First-principles data

crystal & space group & theory & remark & calculated E_g [eV] \\
\hline
BaTlPSe₄ & P2₁/m & HSE06 & - & 2.0 \\
Ag₅SbO₅ & C2/m & HSE06 & - & 0.9 \\
TiMnFr₂S₄ & Fddd & HSE06 & - & 2.3 \\
Ni₃Co₂Fe₃ & Immm & HSE06 & - & 0.0 \\
Eu₄N₂HBr & R3̄m & HSE06 & - & 0.6 \\
ErGdH₂Br₄ & P6̄m2 & HSE06 & 4f levels left out & 4.6 \\
Yb2CuGe6 & Amm2 & r²SCAN & - & 0.0 \\
PdS2O6F2 & P-3 & HSE06 & - & 3.5 \\
V₅S₈ & P1̄ & HSE06 & - & 0.3 \\
ZnAg₂NaBr₆ & C2/c & r2SCAN+rVV10 & - & 0.0 \\
ZrEuSb₂ & R3̄m & HSE06 & - & 0.0 \\
Ni2In-type CaH2 & P63/mmc & HSE06 & - & 1.5 \\